Within r²SCAN+rVV10, SrScNi2Ga2 [P-3m1] (on the lattice of SrScPt2Ga2) (remark: doubtful: a control may not isolate what it is meant to, or may not be quite as described) is found to have a density of states within about 0.2 eV of the Fermi level of 0.587 states/eV per atom. La4NiPdN4 [Cmmm] (+3.6% biaxial strain parallel to (001), zero out-of-plane strain) was studied in GAM, where its density of states within about 0.2 eV of the Fermi level equals 0.263 states/eV per atom. Within HSE06+D3(BJ), Zr2TaS5Te [Cm] (+1% biaxial strain parallel to (001)) is found to have a density of states within about 0.2 eV of the Fermi level of 0.277 states/eV per atom, an energy relative to the unstrained cell of 2.102 meV/atom and a mean in-plane stress, positive in tension of 1.572 GPa. Within WC, TiCo7 [P-6m2] (remark: doubtful) is found to have a density of states within about 0.2 eV of the Fermi level of 1.079 states/eV per atom, a spin polarisation near the Fermi level of -54.77 % and a largest spin moment on one atom of 1.424 μB. Np [Im-3m] was studied in BEEF-vdW, where its density of states within about 0.2 eV of the Fermi level equals 3.732 states/eV per atom and its mean Fermi velocity equals 2.610 10⁵ m/s. Within LDA, MoOBr2 [C2/m] (+3.6% biaxial strain in the (100) plane) is found to have a density of states within about 0.2 eV of the Fermi level of 0.406 states/eV per atom, an energy relative to the unstrained cell of 44.82 meV/atom and a mean in-plane stress, positive in tension of 9.204 GPa. Within TM, Ti2S3Te [P3m1] (under 4 GPa) is found to have a density of states within about 0.2 eV of the Fermi level of 0.338 states/eV per atom. ZnGa5 [Cmmm] was studied in r²SCAN+SOC, where its density of states within about 0.2 eV of the Fermi level equals 0.330 states/eV per atom. Ta9Cu [Cmmm] (under 1.5 GPa) was studied in PBEsol, where its density of states within about 0.2 eV of the Fermi level equals 1.182 states/eV per atom. WNi4Al [F-43m] (keeping the WMn4Al lattice) was studied in PBEsol, where its density of states within about 0.2 eV of the Fermi level equals 1.074 states/eV per atom, its spin polarisation near the Fermi level equals -1.08 %, its shear modulus (Hill average) equals 93.47 GPa, its Young's modulus (Hill average) equals 247.1 GPa, its elastic constant C11 equals 325.5 GPa and its elastic constant C12 equals 183.8 GPa. Ti3HfC4 [Cmmm] (-3% biaxial strain parallel to (001), zero out-of-plane strain) was studied in LDA, where its density of states within about 0.2 eV of the Fermi level equals 0.149 states/eV per atom. Within revTPSS, rocksalt HfN ([111] axis strained by +2.4%, remaining dimensions unchanged) is found to have a density of states within about 0.2 eV of the Fermi level of 0.309 states/eV per atom, a mean Fermi velocity of 10.53 10⁵ m/s, an energy relative to the unstrained cell of 8.752 meV/atom and a uniaxial stress, positive in tension of 10.06 GPa. Ni3Rh3Al2 [Pmmm] (keeping the Pt3Rh3Al2 lattice) was studied in LDA, where its density of states within about 0.2 eV of the Fermi level equals 1.300 states/eV per atom and its largest spin moment on one atom equals 0.000 μB. HfFe2Al [Fm-3m] was studied in HISS, where its density of states within about 0.2 eV of the Fermi level equals 0.429 states/eV per atom, its spin polarisation near the Fermi level equals -99.20 % and its largest spin moment on one atom equals 0.699 μB. Within r²SCAN+rVV10, Ru2Ta2C3 [C2/m] (keeping the Cr2Ta2C3 lattice) is found to have a density of states within about 0.2 eV of the Fermi level of 0.461 states/eV per atom. Within vdW-DF-cx, Y2TaMoCSi2 [Cm] is found to have a density of states within about 0.2 eV of the Fermi level of 0.408 states/eV per atom.